Calculations on SnCdSeTe (P3m1, trigonal) with HSEsol yield a calculated band gap of 0.0 eV.
Calculations on VAu3SSe3 (R3m, rhombohedral) with HSE12s yield a calculated band gap of 1.3 eV.
With HSE06, we obtain for Ca5BaO6 (C2/m, monoclinic) (-1.5% biaxial strain in the (001) plane) a calculated band gap of 4.8 eV.
Calculations on bismuth diselenide (C2/m, monoclinic) with HSE06+D3 yield a calculated band gap of 1.3 eV.
With vdW-DF-cx, we obtain for C5H3BrN2O2 (P1, triclinic) (at 4 GPa) a calculated band gap of 1.9 eV.
With evGW0@r2SCAN, we obtain for ordered Sn1.5Si1.5N4 (C2, monoclinic) a calculated band gap of 2.9 eV.
Calculations on Ni2PtCoSi4 (Pm, monoclinic) (-2% uniaxial strain along [100]) with r2SCAN yield a calculated band gap of 0.0 eV.
With r2SCAN, we obtain for W2Sc2BC2 (P1, triclinic) (-0.8% biaxial strain in the (001) plane) a calculated band gap of 0.0 eV.
Calculations on Ta5ZrB6 (C2/m, monoclinic) (+2% biaxial strain in the (001) plane) with PBEsol yield a calculated band gap of 0.0 eV.
Calculations on ordered SrCd0.5Zn0.5OSe (P3m1, trigonal) with HSE06 yield a calculated band gap of 2.6 eV.
Calculations on HfCrRuAl (F-43m) (spins parallel) with MN12-SX yield a calculated band gap of 1.0 eV.
When unstrained Sc2S3 (Fddd) is measured, the band gap is 2.8 eV. With PBEsol, we obtain for discandium trisulfide (Fddd, orthorhombic) (+1.6% uniaxial strain along [001], other dimensions held) a calculated band gap of 0.8 eV.
Calculations on Sn3Cu3Ag4Ni2 (P3m1, trigonal) with LAK yield a calculated band gap of 0.0 eV.
Calculations on Ga3Hf5 (P4/mmm, tetragonal) with N12 yield a calculated band gap of 0.0 eV.
Calculations on NbTiAs (P4/nmm, tetragonal) with HSE06 yield a calculated band gap of 0.0 eV.
With DD-r2SCANH, we obtain for tetragonal SrZrO3 (I4/mcm) (at 3 GPa) a calculated band gap of 6.1 eV.
With SCAN, we obtain for Ni5B2 (Cmmm, orthorhombic) (spins ferromagnetic) a calculated band gap of 0.0 eV.
Experimentally, unstrained Bi2Te2Se (R-3m) has a band gap of 0.3 eV. Calculations on tetradymite-type Bi2Te2Se (R-3m, rhombohedral) (+1.5% uniaxial strain along [1-100], other dimensions held) with HSE06+D3 yield a calculated band gap of 0.6 eV.
Calculations on MnRu4Si3 (I4/mmm) with HSE06 yield a calculated band gap of 0.0 eV.
With HSE06+D3, we obtain for C6H5ClN2 (P-1, triclinic) a calculated band gap of 3.5 eV.
Measurements on Bi2Se3 (R-3m) find a band gap of 0.3 eV (298 K). Calculations on rhombohedral Bi2Se3 (R-3m) with HSE06+D3 yield a calculated band gap of 0.9 eV.
With WC, we obtain for Ga4AlP5 (I-4m2) a calculated band gap of 1.5 eV.
With r2SCAN+rVV10, we obtain for TaHf2S2Se4 (P3m1, trigonal) (-0.8% uniaxial strain along [0001]) a calculated band gap of 0.0 eV.
When unstrained SiC (6H, P63mc) is measured, the band gap is 3.03 eV (0 K, indirect). Calculations on 36H-carborundum (P3m1, trigonal) (+1.5% uniaxial strain along [0001]) with LDA yield a calculated band gap of 1.7 eV.